DFT-PBEsol predicts that a (100) slab of TiZrO4 (#31) (7.8-Å-thick slab) has an ionization energy of 7.37 eV.
DFT-PBEsol predicts that InGa2AlAs3N (Cm) has a formation energy from the elements of -0.25 eV/atom.
DFT-r2SCAN gives a (010) slab of AlIn2ScN4 (#8) (5.1-Å-thick slab) a ⟨dNN⟩ of 1.955 angstrom, a distance between the top and bottom atomic planes of the slab of 3.611 angstrom and a smallest interatomic separation of 1.800 angstrom.
DFT-PBE predicts that a (11-20) slab of InScYN3 (#156) (8.4-Å-thick slab) has a conduction band minimum below the vacuum level of 2.82 eV.
DFT-r2SCAN gives Al2VSc (#47) an electronic density of states near the Fermi level (within about 0.2 eV) of 0.715 states/eV per atom and an average vF of 3.003 10⁵ m/s.
DFT-r2SCAN predicts that GaIn2SbAs2 (#156) has a theoretical E_LUMO − E_HOMO of 0.000 eV.
MS2 gives a zinc-for-lithium substitution in BiLiCl6 (#148) (1 out of 4) a theoretical maximum gap around the Fermi energy of 2.945 eV and a theoretical E_LUMO − E_HOMO of 0.000 eV.
DFT-PBE gives SnCuMg (#216) an a of 6.249 angstrom, a density of 5.623 g cm⁻³, a ⟨dNN⟩ of 2.706 angstrom and a mean interatomic distance between copper and its 8 nearest neighbouring atoms of 2.706 angstrom. In the lab, SnCuMg (F-43m) shows a = 6.262 Å (MgAgAs type).